{"formula": "Cs2PbSnBr3Cl3", "sg": "Cmmm, orthorhombic", "xc": "LDA+SOC", "remark": "doubtful: it includes the strain energy of another functional's geometry", "ΔEf [eV per atom]": -1.54}